[r2SCAN+rVV10] KAuS [Cmcm]: DOS effective mass m_d* of the conduction band = 0.77 mₑ, 300 K effective density of conduction-band states N_C = 1.7e+19 cm^-3, energy separation between the two lowest conduction bands = 0.11 eV, hole effective mass = 1.1 mₑ, m*_DOS,h = 1.2 mₑ, effective density of states at the valence band edge at room temperature = 3.4e+19 cm^-3
[r2SCAN] Ba5Er8Zn4O21 [I4/m]: DOS effective mass m_d* of the conduction band = 3.3 mₑ, 300 K effective density of conduction-band states N_C = 1.5e+20 cm^-3, energy separation between the two lowest conduction bands = 0.22 eV, hole effective mass = 1.5 mₑ, m*_DOS,h = 2.2 mₑ, effective density of states at the valence band edge at room temperature = 8e+19 cm^-3
[r2SCAN] Yb2WO6 [P2/c]: DOS effective mass m_d* of the conduction band = 13 mₑ, 300 K effective density of conduction-band states N_C = 1.2e+21 cm^-3, CB1–CB2 separation within the CBM spin channel = 0.00 eV, exchange splitting between the conduction band minima of the two spin channels = 2.47 eV, hole effective mass = 11 mₑ, m*_DOS,h = 5.7 mₑ
[r2SCAN] Na2Nb3F9 [C2/m]: DOS effective mass m_d* of the conduction band = 30 mₑ, 300 K effective density of conduction-band states N_C = 4.1e+21 cm^-3, energy separation between the two lowest conduction bands = 0.03 eV, m*_DOS,h = 15 mₑ, effective density of states at the valence band edge at room temperature = 1.4e+21 cm^-3, energy separation ΔE to the next valence band = 0.88 eV
[r2SCAN+rVV10] Tl2BaO2 [R-3m]: DOS effective mass m_d* of the conduction band = 0.29 mₑ, 300 K effective density of conduction-band states N_C = 3.8e+18 cm^-3, energy separation between the two lowest conduction bands = 2.90 eV, hole effective mass = 0.75 mₑ, m*_DOS,h = 3.3 mₑ, effective density of states at the valence band edge at room temperature = 1.5e+20 cm^-3
[r2SCAN+U] Cs2Ni3PdF12 [R-3m]: DOS effective mass m_d* of the conduction band = 13 mₑ, 300 K effective density of conduction-band states N_C = 1.2e+21 cm^-3, CB1–CB2 separation within the CBM spin channel = 0.00 eV, exchange splitting between the conduction band minima of the two spin channels = 0.02 eV, hole effective mass = 3.0 mₑ, m*_DOS,h = 3.2 mₑ
[r2SCAN] DyCu3S3 [R-3]: DOS effective mass m_d* of the conduction band = 2.0 mₑ, 300 K effective density of conduction-band states N_C = 6.9e+19 cm^-3, energy separation between the two lowest conduction bands = 0.27 eV, hole effective mass = 0.66 mₑ, m*_DOS,h = 1.2 mₑ, effective density of states at the valence band edge at room temperature = 3.4e+19 cm^-3
[r2SCAN+rVV10] Tl3NdDy2Te6 [C2/m]: DOS effective mass m_d* of the conduction band = 2.5 mₑ, 300 K effective density of conduction-band states N_C = 1e+20 cm^-3, energy separation between the two lowest conduction bands = 0.07 eV, hole effective mass = 0.22 mₑ, m*_DOS,h = 0.22 mₑ, effective density of states at the valence band edge at room temperature = 2.5e+18 cm^-3
[r2SCAN+rVV10] CsNa2LiCl4 [Cmcm]: DOS effective mass m_d* of the conduction band = 0.43 mₑ, 300 K effective density of conduction-band states N_C = 7.1e+18 cm^-3, energy separation between the two lowest conduction bands = 0.73 eV, hole effective mass = 3.2 mₑ, m*_DOS,h = 3.2 mₑ, effective density of states at the valence band edge at room temperature = 1.4e+20 cm^-3
[r2SCAN+rVV10] Ag2In2GeSe6 [Cc]: DOS effective mass m_d* of the conduction band = 0.18 mₑ, 300 K effective density of conduction-band states N_C = 1.9e+18 cm^-3, energy separation between the two lowest conduction bands = 0.58 eV, hole effective mass = 1.2 mₑ, m*_DOS,h = 1.2 mₑ, effective density of states at the valence band edge at room temperature = 3.4e+19 cm^-3
[r2SCAN+U] Ba2SrCo2O6 [R-3m]: DOS effective mass m_d* of the conduction band = 43 mₑ, 300 K effective density of conduction-band states N_C = 7e+21 cm^-3, CB1–CB2 separation within the CBM spin channel = 0.00 eV, hole effective mass = 2.4 mₑ, m*_DOS,h = 6.4 mₑ, effective density of states at the valence band edge at room temperature = 4.1e+20 cm^-3
[r2SCAN+rVV10] C12H14Br2N2Zn [C2/c]: DOS effective mass m_d* of the conduction band = 3.9 mₑ, 300 K effective density of conduction-band states N_C = 1.9e+20 cm^-3, energy separation between the two lowest conduction bands = 0.00 eV, hole effective mass = 4.4 mₑ, m*_DOS,h = 6.8 mₑ, effective density of states at the valence band edge at room temperature = 4.5e+20 cm^-3
[r2SCAN+rVV10] Ba3FeUS6 [R-3c]: DOS effective mass m_d* of the conduction band = 2.7 mₑ, 300 K effective density of conduction-band states N_C = 1.1e+20 cm^-3, CB1–CB2 separation within the CBM spin channel = 0.14 eV, hole effective mass = 9.5 mₑ, m*_DOS,h = 7.6 mₑ, effective density of states at the valence band edge at room temperature = 5.2e+20 cm^-3
[r2SCAN+rVV10] Fr2Ga2As2Se [C2/m]: DOS effective mass m_d* of the conduction band = 0.69 mₑ, 300 K effective density of conduction-band states N_C = 1.4e+19 cm^-3, energy separation between the two lowest conduction bands = 1.24 eV, hole effective mass = 0.62 mₑ, m*_DOS,h = 1.1 mₑ, effective density of states at the valence band edge at room temperature = 3e+19 cm^-3
[r2SCAN+rVV10] K2LaCl5 [Pnma]: DOS effective mass m_d* of the conduction band = 32 mₑ, 300 K effective density of conduction-band states N_C = 4.5e+21 cm^-3, energy separation between the two lowest conduction bands = 0.00 eV, hole effective mass = 4.1 mₑ, m*_DOS,h = 7.5 mₑ, effective density of states at the valence band edge at room temperature = 5.1e+20 cm^-3
[r2SCAN] Cs2AgF3 [C2/c]: DOS effective mass m_d* of the conduction band = 0.66 mₑ, 300 K effective density of conduction-band states N_C = 1.3e+19 cm^-3, energy separation between the two lowest conduction bands = 1.77 eV, hole effective mass = 21 mₑ, m*_DOS,h = 17 mₑ, effective density of states at the valence band edge at room temperature = 1.8e+21 cm^-3
[r2SCAN+rVV10] RbCaInCl4 [I4mm]: DOS effective mass m_d* of the conduction band = 3.5 mₑ, 300 K effective density of conduction-band states N_C = 1.6e+20 cm^-3, energy separation between the two lowest conduction bands = 0.82 eV, hole effective mass = 1.9 mₑ, m*_DOS,h = 5.0 mₑ, effective density of states at the valence band edge at room temperature = 2.8e+20 cm^-3
[r2SCAN] KBaSiO3(OH) [P21]: DOS effective mass m_d* of the conduction band = 0.49 mₑ, 300 K effective density of conduction-band states N_C = 8.5e+18 cm^-3, energy separation between the two lowest conduction bands = 1.18 eV, hole effective mass = 4.9 mₑ, m*_DOS,h = 4.6 mₑ, effective density of states at the valence band edge at room temperature = 2.4e+20 cm^-3
[r2SCAN+rVV10] KNa4GeAs3 [Pnma]: DOS effective mass m_d* of the conduction band = 0.82 mₑ, 300 K effective density of conduction-band states N_C = 1.9e+19 cm^-3, energy separation between the two lowest conduction bands = 0.00 eV, hole effective mass = 1.4 mₑ, m*_DOS,h = 2.9 mₑ, effective density of states at the valence band edge at room temperature = 1.2e+20 cm^-3
[r2SCAN] NbVCo2Sn2 [Pm]: DOS effective mass m_d* of the conduction band = 0.63 mₑ, 300 K effective density of conduction-band states N_C = 1.3e+19 cm^-3, energy separation between the two lowest conduction bands = 0.06 eV, hole effective mass = 1.6 mₑ, m*_DOS,h = 2.7 mₑ, effective density of states at the valence band edge at room temperature = 1.1e+20 cm^-3
[r2SCAN] LaAlGe2O7 [P21/c]: DOS effective mass m_d* of the conduction band = 0.43 mₑ, 300 K effective density of conduction-band states N_C = 7e+18 cm^-3, energy separation between the two lowest conduction bands = 1.09 eV, hole effective mass = 3.0 mₑ, m*_DOS,h = 4.0 mₑ, effective density of states at the valence band edge at room temperature = 2e+20 cm^-3
[r2SCAN+U+rVV10] KSrFeBr5 [C2/c]: DOS effective mass m_d* of the conduction band = 17 mₑ, 300 K effective density of conduction-band states N_C = 1.8e+21 cm^-3, CB1–CB2 separation within the CBM spin channel = 0.00 eV, hole effective mass = 22 mₑ, m*_DOS,h = 11 mₑ, effective density of states at the valence band edge at room temperature = 9.2e+20 cm^-3
[r2SCAN+U] CoPO4 (cobalt(III) phosphate) [Pna21]: DOS effective mass m_d* of the conduction band = 9.0 mₑ, 300 K effective density of conduction-band states N_C = 6.8e+20 cm^-3, CB1–CB2 separation within the CBM spin channel = 0.00 eV, hole effective mass = 9.6 mₑ, m*_DOS,h = 9.1 mₑ, effective density of states at the valence band edge at room temperature = 6.9e+20 cm^-3
[r2SCAN+rVV10] Sn2GeS4 [P21/m]: DOS effective mass m_d* of the conduction band = 0.77 mₑ, 300 K effective density of conduction-band states N_C = 1.7e+19 cm^-3, energy separation between the two lowest conduction bands = 0.55 eV, hole effective mass = 0.59 mₑ, m*_DOS,h = 0.97 mₑ, effective density of states at the valence band edge at room temperature = 2.4e+19 cm^-3
[r2SCAN+rVV10] C16H14CoN8 [P21/c]: DOS effective mass m_d* of the conduction band = 2.6 mₑ, 300 K effective density of conduction-band states N_C = 1.1e+20 cm^-3, CB1–CB2 separation within the CBM spin channel = 0.00 eV, exchange splitting between the conduction band minima of the two spin channels = 1.35 eV, hole effective mass = 3.2 mₑ, m*_DOS,h = 5.5 mₑ
[r2SCAN+rVV10] CdGa4Sb4S [R3m]: DOS effective mass m_d* of the conduction band = 0.059 mₑ, 300 K effective density of conduction-band states N_C = 3.6e+17 cm^-3, energy separation between the two lowest conduction bands = 0.36 eV, hole effective mass = 0.40 mₑ, m*_DOS,h = 0.93 mₑ, effective density of states at the valence band edge at room temperature = 2.2e+19 cm^-3
[r2SCAN+U] YbCrTeO6 [P-31c]: DOS effective mass m_d* of the conduction band = 25 mₑ, 300 K effective density of conduction-band states N_C = 3.2e+21 cm^-3, CB1–CB2 separation within the CBM spin channel = 0.00 eV, hole effective mass = 5.8 mₑ, m*_DOS,h = 7.4 mₑ, effective density of states at the valence band edge at room temperature = 5.1e+20 cm^-3
[r2SCAN] K2YPuO6 [Fm-3m]: DOS effective mass m_d* of the conduction band = 21 mₑ, 300 K effective density of conduction-band states N_C = 2.4e+21 cm^-3, CB1–CB2 separation within the CBM spin channel = 0.00 eV, hole effective mass = 5.9 mₑ, m*_DOS,h = 27 mₑ, effective density of states at the valence band edge at room temperature = 3.6e+21 cm^-3
[r2SCAN] Sr2AuRhO6 [C2/m]: DOS effective mass m_d* of the conduction band = 4.4 mₑ, 300 K effective density of conduction-band states N_C = 2.3e+20 cm^-3, CB1–CB2 separation within the CBM spin channel = 0.07 eV, hole effective mass = 3.2 mₑ, m*_DOS,h = 3.4 mₑ, effective density of states at the valence band edge at room temperature = 1.6e+20 cm^-3
[r2SCAN] Ti(SO4)2 (titanic sulfate) [R3]: DOS effective mass m_d* of the conduction band = 17 mₑ, 300 K effective density of conduction-band states N_C = 1.7e+21 cm^-3, energy separation between the two lowest conduction bands = 0.00 eV, hole effective mass = 18 mₑ, m*_DOS,h = 16 mₑ, effective density of states at the valence band edge at room temperature = 1.6e+21 cm^-3
[r2SCAN] NaLi3Ce2Se6 [C2/m]: DOS effective mass m_d* of the conduction band = 45 mₑ, 300 K effective density of conduction-band states N_C = 7.6e+21 cm^-3, energy separation between the two lowest conduction bands = 0.00 eV, hole effective mass = 1.2 mₑ, m*_DOS,h = 3.7 mₑ, effective density of states at the valence band edge at room temperature = 1.8e+20 cm^-3
[r2SCAN] K2MnCr2S6 [C2/m]: DOS effective mass m_d* of the conduction band = 3.2 mₑ, 300 K effective density of conduction-band states N_C = 1.4e+20 cm^-3, CB1–CB2 separation within the CBM spin channel = 0.07 eV, exchange splitting between the conduction band minima of the two spin channels = 0.43 eV, hole effective mass = 5.0 mₑ, m*_DOS,h = 6.7 mₑ